First-principles data

Task: estimate the DFT-r2SCAN result for MnFeGe (Pmmn) (at 2 GPa).
Answer: a-axis length 3.103 Å, b-axis length 3.868 Å, unit-cell parameter c 6.568 Å, mass per unit volume 7.725 g cm⁻³, avg. NN distance rNN 2.441 Å and shortest Mn nearest-neighbour distance 2.464 Å

Task: estimate the DFT-PBEsol result for Ni₂RuCo (Pmm2) (ordered, space group P4mm).
Answer: a-axis length 2.535 Å, b-axis length 7.598 Å, unit-cell parameter c 6.934 Å, mass per unit volume 10.35 g cm⁻³ and avg. NN distance rNN 2.465 Å

Q: What does HSE06+D3 give for C₆H₅NO₂ (P1̄) (under 0.5 GPa)?
A: The a-axis length is 6.244 Å, the b-axis length is 7.047 Å, the mass per unit volume is 1.583 g cm⁻³, the avg. NN distance rNN is 1.138 Å, the shortest C nearest-neighbour distance is 1.078 Å and the distance from C to its farthest first-shell neighbor is 1.494 Å.

Q: What does DFT-r2SCAN give for Rh₂RuHf₃ (P4/mmm) (under 16 GPa)?
A: The a-axis length is 3.197 Å, the unit-cell parameter c is 9.310 Å, the mass per unit volume is 14.70 g cm⁻³, the avg. NN distance rNN is 2.739 Å, the shortest Ru nearest-neighbour distance is 2.743 Å and the distance from Ru to its farthest first-shell neighbor is 2.743 Å.

Q: What does DFT-PBEsol give for PtMn₃Fe₂ (P3̄m1)?
A: The a-axis length is 4.075 Å, the unit-cell parameter c is 5.041 Å, the mass per unit volume is 10.80 g cm⁻³, the avg. NN distance rNN is 2.449 Å, the shortest Pt nearest-neighbour distance is 2.520 Å and the distance from Pt to its farthest first-shell neighbor is 2.541 Å.

Task: estimate the DFT-PBEsol result for strontium tungsten oxide (P2/c) (uniaxially strained by +1.5% along [001]).
Answer: a-axis length 5.379 Å, b-axis length 5.751 Å, unit-cell parameter c 5.412 Å, mass per unit volume 6.687 g cm⁻³, avg. NN distance rNN 1.948 Å and shortest O nearest-neighbour distance 1.790 Å
Measurements on unstrained SrWO4 (tetragonal, I41/a) find a density of 6.372 g/cm³ (X-ray).

Q: What does DFT-r2SCAN give for Al₆Zn₂Sc₃Hf (R3m)?
A: The a-axis length is 5.317 Å, the unit-cell parameter c is 25.49 Å, the mass per unit volume is 4.837 g cm⁻³ and the avg. NN distance rNN is 2.760 Å.

Task: estimate the DFT-PBEsol result for Pd₁₂Cr (Im3̄) (remark: not the ground state).
Answer: a-axis length 7.271 Å, mass per unit volume 11.48 g cm⁻³ and avg. NN distance rNN 2.602 Å